Computed values

Formula, Symmetry, Case, Functional, Remark, Result, experimental value
La1 Na2 Sb1 Te4, P2/m, "Bi on the Te site (next to 1 La, 3 Na and 2 Sb), 1 out of 16", PBEsol, "doubtful: the moment doesn't fit the electron count, so bands are partly filled on this k-mesh", net spin moment of the cell 0.832 μB; largest spin moment on one atom 0.219 μB, -
Al2 Cu4 Zr3, C2/m, "(001) face, 14.1 Å slab", PBEsol, -, surface energy 1.6 J/m², -
P8 Si3 Sn1 Zn4, C2, -, HSE06, -, mean distance from Sn to its 4 nearest neighbours 2.472 Å; mean distance from Si to its 4 nearest neighbours 2.263 Å, -
F3 Ni1, R-3, -, MS0, doubtful: it includes the strain energy of another functional's geometry, formation energy -1.9 eV per atom, -
As4 Hf1 Ni2 Pd2 Ti1 Zr1, Pm, "Sb on the As site (8-fold site), 1 out of 16", r²SCAN, -, lattice constant a 6.465 Å; lattice constant b 3.841 Å; lattice constant c 7.377 Å; mean distance from the doped site to its 8 nearest neighbours 2.729 Å; change in volume per atom 0.905 %, -
LaAg4Zn8, C2/m, "neutral Zn vacancy (site 4 of 4), 26-atom cell, from the pure elements", BEEF-vdW, doubtful: it includes the strain energy of another functional's geometry, formation energy 0.1 eV, -
CaPt2Ga2, I4/mmm, "(100) surface, 4.1 Å film", PBEsol, -, work function 3.8 eV, -
Ca1 Cl3 In1, Cmcm, -, DD-RSH-CAM, -, theoretical widest gap near the Fermi level 5.299 eV; theoretical gap between filled and empty levels 5.299 eV, -
As3 Br1 Hg2, C2/c, "(100) face, 8.0 Å slab", MACE-MPA-0 (machine-learned potential), -, surface energy 0.2 J/m², -
As1 Fe2 Ni10 P1, I4/mmm, -, HSE06, -, magnetic moment 0.7 μB per atom, -
Mg1 P1 Se3, R-3, "atomically thin sheet, 1 layer thick", HSEsol, -, ionization energy 6.6 eV, -
hexagonal delafossite ScCuO2, -, "P on the O site, 1 out of 16", HSE06, "doubtful: the run may have ended in a false, metastable or unconverged electronic or spin state", theoretical gap between filled and empty levels 0.178 eV, -
BiTe2Br4, P-1, "Se substituting for Te (site 2 of 2), 1 in 8", HSEsol, -, theoretical widest gap near the Fermi level 1.400 eV; theoretical gap between filled and empty levels 1.400 eV, -
Ge1 Ni3 Pd1 Ru2 Si2, Amm2, -, PET-OMat-S (machine-learned potential), -, formation energy -0.4 eV per atom, -
Eu1 I4 La1, C2/c, -, PBEsol, doubtful, density of states within about 0.4 eV of the Fermi level 0.641 states/eV per atom, -
Au1 O8 Rb1 S2, P-1, "neutral H interstitial, supercell of 36 atoms", HSE06, -, theoretical widest gap near the Fermi level 2.450 eV; theoretical gap between filled and empty levels 2.260 eV; net spin moment of the cell 1 μB; largest spin moment on one atom 0.563 μB, -
P3 Sb1 Sc5 Se1, Cm, -, PET-OMat-S (machine-learned potential), -, formation energy -1.4 eV per atom, -
O3 Sr1 Ti1, Imma, "Ni on the Ti site, 1 out of 6", HSE06, -, theoretical widest gap near the Fermi level 1.986 eV; theoretical gap between filled and empty levels 1.986 eV, "O3 Sr1 Ti1 (perovskite): band gap = 3.2 eV (n-type anode, band-gap light photon energy)"
Bi1 O5 P1 Pb1, P-1, "As on the P site, 1 out of 6", DD-r2SCANH, -, theoretical widest gap near the Fermi level 5.667 eV; theoretical gap between filled and empty levels 5.667 eV, -
C2 Tc1 U1, Pnma, -, MACE-MPA-0 (machine-learned potential), -, volume 12 Å³ per atom, -
Al1 B1 Ba2 Pd6, C2/m, "neutral Al on the Pd site, relative to the pure elements, supercell of 30 atoms", PBEsol, -, formation energy 0.2 eV, -
Ga3 Pd1 Rh2 Sc3, P31m, "neutral vacant Ga site, supercell of 27 atoms", r²SCAN, -, mean outward shift of the defect site's first shell of neighbours -0.016 Å; largest shift of a host atom 0.286 Å, -
Mo1 Se1 Te3 W1, Pmn21, "atomically thin sheet, thickness of 2 layers", SCAN, -, hole mass (harmonic mean over directions) 0.549 m_e, -
Cd2 Cs1 P2 Rb1, P-3m1, -, HISS, -, theoretical band gap 1.2 eV, -